Compound & System & Functional & Remark & Result \\
\hline
ALD surface step HCOOH* + F* → HCOO* + HF* on Mo(110) with 7.1 nm⁻² of preadsorbed F & simulation cell of 1.12 nm² in the surface plane & RPBE//rev-vdW-DF2 & the layer rearranges into a higher form than its reference, and a lower one may exist & activation barrier with respect to the separately adsorbed reactants 0.47 eV; ΔE$_{TS}$ relative to the clean surface (gas-phase reference for both) 1.14 eV \\
formation of Ta(NH)F* and HF* from Ta(NH)F$_{2}$* and H* on the nitrogen-terminated (10$\bar{1}$1) facet of ε-TaN & - & optB88-vdW//rev-vdW-DF2 & the same calculation in rev-vdW-DF2 missed its lab check; freeing the products takes more than this barrier; only an estimate, as no saddle converged; a reactant or product has no intact minimum & activation barrier with respect to the separately adsorbed reactants 2.99 eV \\
reaction CHC* + O* → C2* + OH* on the Rh(111) surface & - & optB88-vdW//rev-vdW-DF2 & the same calculation in rev-vdW-DF2 missed its lab check & activation barrier with respect to the separately adsorbed reactants 1.72 eV \\
the reaction Ru(acac)* + O* → Ru* + CH3C(O)2CHC(CH3)O* on Ru(10-11) & acac: acetylacetonate & rev-vdW-DF2 & this method missed its lab check; close to its periodic image, so may depend on the cell's size; the saddle is only one stage's, and another may be higher; the barrier may be too low, as DFT didn't follow the whole path; DFT didn't follow the whole path; the saddle is mainly another motion than the bond's breaking & activation barrier with respect to the separately adsorbed reactants 2.01 eV \\
reaction TiF4* + Si* → TiF3* + SiF* on Si-terminated C54-TiSi2(111) & - & rev-vdW-DF2 & this method missed its lab check; the surface itself rearranges; the saddle is only one stage's, and another may be higher; DFT didn't follow the whole path & activation barrier with respect to the separately adsorbed reactants 0.42 eV \\
reaction CCH$_{2}$CH$_{2}$CCCH$_{2}$CHC* + O* → CCH$_{2}$CH$_{2}$CCCHCHC* + OH* on the Ir(111) surface & - & rev-vdW-DF2 & this method missed its lab check; a much lower path may exist & activation barrier with respect to the separately adsorbed reactants 1.47 eV \\
*CoH(PF$_{3}$)$_{4}$ + *H → *Co(PF$_{3}$)$_{4}$ + *H$_{2}$ on the mixed Co/Si-terminated CoSi(100) surface & - & rev-vdW-DF2 & this method missed its lab check & activation barrier with respect to the separately adsorbed reactants 0.33 eV \\
*NH$_{3}$ + *I → *NH$_{2}$ + *HI on the mixed Al/Ir-terminated IrAl(110) surface & - & RPBE//rev-vdW-DF2 & - & activation barrier with respect to the separately adsorbed reactants 1.84 eV \\
the reaction Al(CH3)* + H* → Al* + CH4* on Al/Ni-terminated NiAl(110) & - & RPBE//rev-vdW-DF2 & - & activation barrier with respect to the separately adsorbed reactants 1.92 eV \\
reaction NH$_{2}$* + O* → NH* + OH* on the W(110) surface & - & rev-vdW-DF2 & this method missed its lab check & activation barrier with respect to the separately adsorbed reactants 1.12 eV \\
the reaction cyclo[C(O)CH2CHCHCHCH2CH2CH]* + O* → cyclo[C(O)CH2CHCHCHCHCH2CH]* + OH* on Cu(111) & - & rev-vdW-DF2 & this method missed its lab check & activation barrier with respect to the separately adsorbed reactants 0.52 eV \\